At the HSE06 hybrid DFT level, AuTeCl (space group No. 14) shows a computed smallest direct band-gap energy E_g,dir of 1.58 eV.